[r2SCAN] Ag₅Ba₆Pd(100) slab (Cmmm), film 8.4 angstroms in thickness: surface energy per unit area = 0.46 J m⁻²
[PET-OMat-S (machine-learned potential)] IrSiY₂(010) slab (Amm2), film 6.2 angstroms in thickness: surface energy per unit area = 1.19 J m⁻²